At the PBEsol on HSE06 geometries level, a vacancy of O next to a vacancy of Zr in monoclinic ZrO2 [P21/c] (charge -3, spin 1/2, on the O site with 3 Zr at a mean 2.09 Å, about C1 symmetry, nucleus: Zr with 6 O at 2.04 to 2.26 Å, with the most spin) (remark: not checked against measurements) shows a CQ(⁹¹Zr) of -50.6 MHz.
According to DD-PBE0 on HSE06 geometries, lanthanum substituting for zirconium in ordered Hf0.5Zr0.5O2 [No. 7] (polar orthorhombic phase, Hf and Zr in alternate (001) planes, charge 0, spin 1/2, about C1 symmetry, nucleus: Zr with 7 O at 2.02 to 2.28 Å, 2.12 Å from the atom with the most spin) (remark: a lower, rearranged state exists) has a CQ(⁹¹Zr) of 37.0 MHz and a spin density integrated over the atom's Voronoi cell of -0.013 electrons.